r²SCAN+D3(BJ) gives ε-Ti2N (P42/mnm) (-1.5% uniaxial strain along [001]) a computed E_gap of 0.00 eV.
DFT-HSE06 gives CdCN2 (R-3m) (-2.4% biaxial strain in the (0001) plane, other dimensions held) a computed E_gap of 3.68 eV.
DD-RSH-CAM gives B₂Ba₂MnO₆ (C2/m) (spins alternating (110) planes) a computed E_gap of 7.34 eV.
DFT-HSE06 gives Ni₃Pt₃Ti₂ (Pmmm) (+1% uniaxial strain along [010]) (remark: doubtful: the average over energy may be far from the value at the Fermi level itself, and can even change the other way) a density of electronic states g(E) within roughly 0.2 eV on either side of the Fermi level of 0.146 states/eV per atom.
B3LYP predicts that Al₄AsGaSb₄ (Imm2) has a computed E_gap of 1.66 eV.
DFT-r2SCAN predicts that HfSe₁₀Sn₄ (P3̄m1) (-4.5% uniaxial strain along [1-100]) has a computed minimum direct band gap of 1.170 eV.
DFT-HSE06 predicts that CoOsZr₂ (R3̄m) (-3% biaxial strain in the (110) plane) (remark: not the ground state) has a total magnetic moment per atom of 0.00 Bohr magnetons per atom.
DFT-HSE06 predicts that GaN₃Sc₂ (Cmcm) (+3% biaxial strain in the (100) plane) has a computed E_gap of 2.20 eV.
DFT-HSE06 gives CaPb2O5 (C2/c) a computed E_gap of 1.65 eV.
DFT-r2SCAN predicts that rhombohedral IKO₃ (remark: doubtful) has a c-axis lattice parameter of 7.860 Å and a mean distance to the closest neighbouring atom of 2.044 Å.
DFT-r2SCAN gives BaF₆InV (P3m1) (spins 120° spiral) a maximum spin magnetic moment on a single atom of 1.523 μ_B and a relative energy (FM start = 0) of 0.004 meV per V atom.
DFT-PBEsol gives Al₂As₂In₃Sb₃ (Cm) (+1% biaxial strain in the (001) plane) an E_strained − E_unstrained of 1.550 meV/atom and a mean in-plane stress σ∥ (positive = tensile) of 0.834 GPa.
DFT-PBEsol gives Be₃S₄Te₂Zn₃ (P3m1) an E_form of -0.67 eV/atom.
DFT-HSE06 gives PTa (Fm3̄m) an E_form of -0.48 eV/atom.
LDA (VWN) predicts that As₂Cs₃Li₃ (R3̄m) has an electron effective mass of 0.18 m₀.
BLYP predicts that B₂Fe (P6/mmm) (on the lattice of TaB2) has a lowest optical-branch frequency at the BZ center (negative for an imaginary mode) of 185.4 1/cm.
mBEEF predicts that L12 Pt3Sn (Pm-3m) (+3.6% shear strain between [110] and [001]) has a density of electronic states g(E) within roughly 0.2 eV on either side of the Fermi level of 0.301 states/eV per atom, an average Fermi velocity of 3.232 10⁵ m/s, an E_strained − E_unstrained of 4.667 meV/atom and a σ_shear of 2.797 GPa.
DFT (LDA) predicts that Al₈Fe₄Hf (I4/mmm) has a volume per atom of 13.2 Å³/atom.
SCAN+rVV10 predicts that BaLi₄Sb₂ (R3̄m) has a volume per atom of 24.5 Å³/atom.
HSE06+D3 gives CClN (I4mm) (at 3 GPa) (remark: doubtful: two programs disagree under rVV10) an electron effective mass of 1.06 m₀.
DFT-HSE06 predicts that MgNSn₃ (Pm3̄m) has a density of electronic states g(E) within roughly 0.2 eV on either side of the Fermi level of 0.663 states/eV per atom.
DFT (LDA) gives AuS₂Tl (Cmcm) (remark: doubtful: it includes the strain energy of another functional's geometry) an E_form of -0.12 eV/atom.
DFT-PBEsol predicts that V6Pt7 (R-3m) has an E_form of -0.20 eV/atom.
PET-OMat-S (machine-learned potential) gives Al₂C₂NbZr₃ (P3m1) a bulk modulus B of 129 GPa.